1. calcite-type InBO3 in R-3c, -0.5% biaxial strain in the (0001) plane: PBEsol (remark: without LO-TO splitting) maximum zone-center phonon frequency (no LO-TO splitting) 1229 cm⁻¹